[transition-state theory on r²SCAN+rVV10] amorphous SiO₂ with 4.1 OH/nm², reaction Mo(CO)6 → Mo(CO)5* + CO at a full inhibitor layer of 2,2,6,6-tetramethyl-3,5-heptanedione (enol) (bound by Hthd + OH* → C11H19O2* + H2O; 1.4 per nm²), less one molecule per cell,, 1.45 nm² cell, gas at 10 Pa (remark: not checked against measurements; one patch of a glass that a learned potential made; the slab has a lower form; with estimated vibrations): Arrhenius-form activation energy for release of the gaseous product from the surface at 250 °C = 0.18 eV, lg(A/s⁻¹), desorption of the gaseous product, T = 250 °C = 13.5, decadic logarithm of the rate constant for release of the gaseous product from the surface in s⁻¹ at 250 °C = 11.8